crystal & symmetry & method & net magnetic moment μ [μB/atom] \\
\hline
Mn$_{2}$Fe$_{4}$MgZnN$_{2}$ & I4/mmm & optB86b-vdW+SOC & 1.29 \\